crystal & space group & case & method & remark & result & measured \\
\hline
HfZn₃Al₃ & R3̄m & - & LDA & doubtful: it includes the strain energy of another functional's geometry & energy of formation -0.13 eV/atom & - \\
BaMg6Ag2 & P4/mmm & - & PET-OMat-S (machine-learned potential) & - & elastic constant C44 24.30 GPa; Poisson's ratio (Hill average) 0.342 & - \\
Ta₃Nb₃AsP₅ & Cm & neutral V_{P} center (next to 2 Nb and 4 Ta), 36-atom simulation cell & r2SCAN & - & mean outward shift of the defect site's first shell of neighbours 0.017 Å; largest shift of a host atom 0.056 Å & - \\
CdBiSb & P3m1 & (112̄0) facet, film 10.6 angstroms in thickness & r2SCAN & - & work function 4.40 eV & - \\
Ir4Ga3Al & P4/mmm & neutral He interstitial, 32-atom cell, from the pure elements & r²SCAN+SOC & doubtful: it includes the strain energy of another functional's geometry & defect formation energy 4.79 eV & - \\
SrCu₂Al₃ & Cmcm & Ga_{Al} center (7-fold site), site fraction 1/12 & r2SCAN & - & density of states within about 0.4 eV of the Fermi level 0.218 states/eV per atom & - \\
LaTaGe & - & (100) film, approximately 8 Å thick, indexed in the ordered unit cell, with Ce on the outermost La sites & HISS & doubtful: this k-mesh is coarse for a metal & work function 3.53 eV & - \\
tetragonal zirconium trialuminide & - & (100) facet, film 6.0 angstroms in thickness & LDA & - & work function 4.47 eV & ZrAl3 (phase not stated): work function = 3.31 eV (1400 K, approximate) \\
alpha-thorium chloride & - & (110) facet, film 9.1 angstroms in thickness & HSE06 & - & electron affinity 3.61 eV & - \\
MgHg2Te3 & Cc & (010) surface, 20.6 Å film & HISS & - & ionization energy 5.75 eV & - \\
Ni4AuGa3 & P4/mmm & neutral Au vacancy, 32-atom cell, from the pure elements & PBEsol & - & defect formation energy 1.40 eV & - \\
Heusler ScCu₂Ga & Fm3̄m & Lu_{Sc} center, site fraction 1/8 & r²SCAN+D3(BJ) & - & density of states within about 0.4 eV of the Fermi level 0.320 states/eV per atom & - \\
Sn₄Ge₃ & P1 & neutral V_{Ge} center (site 6 of 6), 28-atom simulation cell & r2SCAN & - & density of states within about 0.4 eV of the Fermi level 0.267 states/eV per atom & - \\
YRh₂Zn₂ & P4/mbm & (100) facet, film 10.8 angstroms in thickness & HSE12 & - & calculated band gap 0.00 eV & - \\
tetragonal scheelite bismuth vanadium tetraoxide & - & Hf_{V} center, site fraction 1/4 & HSE06 & doubtful: it includes the strain energy of another functional's geometry & substitution energy -0.48 eV & - \\
wurtzite ZnS & P63mc & B substituting for Zn, 1 in 18 & HSE12s & doubtful & net spin moment of the cell 0.250 μB; largest spin moment on one atom 0.029 μB & - \\